Computed values

| Crystal | Space group | Theory | Formation enthalpy [eV per atom] |
|---|---|---|---|
| K$_2$Au$_2$P$_2$Se$_6$ | C2/m | r²SCAN+rVV10 | -0.55 |
| ScIrS$_3$ | R$\bar{3}$ | r2SCAN meta-GGA | -1.25 |
| RbLiO | Pnma | r²SCAN+rVV10 | -1.56 |
| CsRb$_4$AgBi$_2$ | R$\bar{3}$m | r²SCAN+rVV10 | -0.46 |
| Tl$_2$HgF$_6$ | F$\bar{4}$3m | r2SCAN meta-GGA | -1.82 |
| ZnNiMnF$_6$ | P4$_2$nm | r²SCAN+U | -2.62 |
| AuBiSb | C2 | r2SCAN meta-GGA | 0.00 |
| K$_6$VBiTe$_3$ | P6$_3$mc | r2SCAN meta-GGA | -0.93 |
| CsTiCl$_4$ | P4/mbm | r²SCAN+U+rVV10 | -2.04 |
| Cr2NH | P63/mmc | r2SCAN meta-GGA | -0.33 |
| NaGe2N3 | Cmc21 | r2SCAN meta-GGA | -0.31 |
| Sr$_4$CaO$_5$ | R$\bar{3}$m | HSE06 hybrid DFT | -2.79 |
| KZnMoF6 | P4/nmm | r2SCAN meta-GGA | -2.68 |
| CaMgPd | Pnma | r2SCAN meta-GGA | -0.60 |
| Sr$_3$CoO$_5$ | I4/mcm | r2SCAN meta-GGA | -2.44 |
| K$_4$NbO$_4$ | I$\bar{4}$ | r2SCAN meta-GGA | -2.04 |
| Ba$_2$V$_5$O$_9$ | P4/mmm | DFT (PBE) | -2.45 |
| Mn2Fe6C | Fm-3m | r2SCAN meta-GGA | 0.17 |
| BaEuSi2O6 | P21 | r2SCAN meta-GGA | -3.19 |
| PbGeO$_3$ | R$\bar{3}$ | r2SCAN meta-GGA | -1.65 |
| AgNiF$_3$ | I4/mcm | r2SCAN meta-GGA | -1.83 |
| Mn4Ni7Ga4 | P-43m | r2SCAN meta-GGA | -0.35 |
| CoGeF$_8$ | P2$_1$/c | r²SCAN+U | -2.12 |
| CaAs$_2$O$_6$ | P$\bar{3}$1m | r²SCAN+rVV10 | -2.00 |